Computed values

crystal	space group	method	result
rhombohedral ScAlCO	R-3m, rhombohedral	r²SCAN	high-frequency dielectric constant ε∞ 7.83; frequency of the lowest-lying optical mode 136 cm^-1; wavenumber of the highest vibrational mode at the Brillouin zone center with TO–LO splitting 785 cm^-1; largest principal refractive index 2.89; largest principal Born effective charge of Sc 5.31 e
YNiSb2	P4/nmm	r2SCAN+rVV10	V/N 22 Å3/atom
orthorhombic Cs2Pd3S4	Fmmm, orthorhombic	r2SCAN+rVV10	theoretical band gap 1.5 eV
cubic Rb2LiAlH6	Fm-3m, cubic	r2SCAN+rVV10	density ρ 2.72 g/cm³; energy above the lowest-energy combination of other phases 23 meV atom⁻¹; E_coh 2.46 eV/atom
sulvanite Cu3NbTe4	-	r²SCAN	formation enthalpy -0.4 eV/atom
cubic TbH2	Fm-3m, cubic	PBEsol, Reuss's bound at 300 K	Reuss-averaged bulk modulus at 300 K (PBEsol) 81 GPa
tetragonal BaRe2O8	I-4m2, tetragonal	r²SCAN	formation enthalpy -2.1 eV/atom
rhombohedral Li2Ca3Al7	R-3m, rhombohedral	PBEsol	theoretical band gap 0.0 eV
tetragonal SrRh2Zn2	I4/mmm, tetragonal	r²SCAN	density ρ 7.45 g/cm³; energy above the lowest-energy combination of other phases 74 meV atom⁻¹; E_coh 3.48 eV/atom; total DOS at the Fermi energy 0.41 per eV per atom
CrSiB	Cmcm	r²SCAN	density ρ 5.33 g/cm³; energy above the lowest-energy combination of other phases 122 meV atom⁻¹; E_coh 4.97 eV/atom; total DOS at the Fermi energy 0.46 per eV per atom
tetragonal ThNBr	P4/nmm, tetragonal	r²SCAN	density ρ 8.02 g/cm³; energy above the lowest-energy combination of other phases -332 meV atom⁻¹; E_coh 6.26 eV/atom
hexagonal RhIrB2	P-6m2, hexagonal	PBEsol	electrical resistivity at 300 K 7 micro-ohm cm
orthorhombic Mn4Se3S	Pmm2, orthorhombic	HSE06	theoretical Eg^dir 2.06 eV
trigonal TlTa2Se4	P-3m1, trigonal	r²SCAN	V/N 23 Å3/atom
tetragonal CsCuMoSe4	I-4, tetragonal	r2SCAN+rVV10	theoretical Eg^dir 1.45 eV
monoclinic ZnBr3Cl	P21/m, monoclinic	r2SCAN+rVV10	lowest optical phonon frequency ω_opt(Γ) 24 cm^-1; wavenumber of the highest vibrational mode at the Brillouin zone center with TO–LO splitting 280 cm^-1